double perovskite Ca2TiSiO6, ε_biax = +4.5% in the (001) plane, all other strains zero; PET-OMat-S (machine-learned potential); E_strained − E_unstrained: 52.45 meV/atom; ⟨σ_∥⟩ (tension positive): 15.85 GPa
ordered PbZr0.5Ti0.5O3 (Pmm2), ε_biax = -2.25% in the (100) plane, all other strains zero; SevenNet-0 (machine-learned potential); E_strained − E_unstrained: 11.47 meV/atom; ⟨σ_∥⟩ (tension positive): -6.412 GPa
Li2TaNbO6 (R-3), +0.8% uniaxial strain along [0001]; MACE-MPA-0 (machine-learned potential); E_strained − E_unstrained: 0.437 meV/atom; uniaxial tensile stress (negative in compression): 1.581 GPa
Au3Ag2In2Bi3 (C2/m), +4.5% shear strain between [100] and [010]; PET-OMat-S (machine-learned potential); E_strained − E_unstrained: 1.388 meV/atom; stress in shear: 0.337 GPa
ordered Ta0.5Nb0.5P (Pc), (001) biaxial strain, ε = -1.5%; SevenNet-0 (machine-learned potential); E_strained − E_unstrained: 7.519 meV/atom; ⟨σ_∥⟩ (tension positive): -4.965 GPa
ordered Hg0.5Zn0.5Cl2, nanosheet, uniaxial ΔL/L_0 = +3% along the in-plane direction orthogonal to a shortest lattice vector; MACE-MPA-0+D3(BJ) (machine-learned potential); E_strained − E_unstrained: 1.822 meV/atom; σ_2D (uniaxial, tensile positive): 0.475 N/m
Sr2CrReO6 (Fm-3m), -1.5% biaxial strain in the (111) plane; CHGNet 0.3.0 (machine-learned potential); E_strained − E_unstrained: 3.780 meV/atom; ⟨σ_∥⟩ (tension positive): -3.212 GPa
hexagonal-diamond Ge (P63/mmc), (10-10) biaxial strain, ε = -2.4%; MACE-MPA-0+D3(BJ) (machine-learned potential); E_strained − E_unstrained: 14.59 meV/atom; ⟨σ_∥⟩ (tension positive): -4.311 GPa
ordered Zr0.5Ti0.5O2 (Pmn21), ε_biax = +2% in the (001) plane, all other strains zero; rigid-ion Morse (force field); E_strained − E_unstrained: 13.69 meV/atom; ⟨σ_∥⟩ (tension positive): 5.420 GPa
ZrHf2C2Si (P3m1), ε_biax = -3.6% in the (0001) plane, all other strains zero; PET-OMat-S (machine-learned potential); E_strained − E_unstrained: 54.84 meV/atom; ⟨σ_∥⟩ (tension positive): -17.71 GPa
NbWTe4, nanosheet, +2% uniaxial strain along the shortest lattice vector; DFT (LDA); E_strained − E_unstrained: 3.058 meV/atom; σ_2D (uniaxial, tensile positive): 1.515 N/m
SnSi2O6 (C2), +2.4% biaxial strain in the (100) plane; rigid-ion Morse (force field) (remark: doubtful: it relaxed to a cell whose proportions differ from the given one's by over 8%); E_strained − E_unstrained: 2.288 meV/atom; ⟨σ_∥⟩ (tension positive): 0.957 GPa
ordered Ge0.75Si0.25O2 (Cmmm), ε_biax = +1.5% in the (001) plane, all other strains zero; rigid-ion Morse (force field); E_strained − E_unstrained: 7.402 meV/atom; ⟨σ_∥⟩ (tension positive): 8.220 GPa
cubic perovskite SrSnO3, [111] axis strained by +2%, remaining dimensions unchanged; DFT-PBEsol; E_strained − E_unstrained: 4.328 meV/atom; uniaxial tensile stress (negative in compression): 5.080 GPa
PtSi4 (P4/nbm), -1.5% uniaxial deformation along [100]; MACE-MPA-0 (machine-learned potential); E_strained − E_unstrained: 1.571 meV/atom; uniaxial tensile stress (negative in compression): -2.149 GPa
BP (P63/mmc), -0.5% uniaxial deformation along [1-100]; vdW-DF-cx; E_strained − E_unstrained: 0.450 meV/atom; uniaxial tensile stress (negative in compression): -1.856 GPa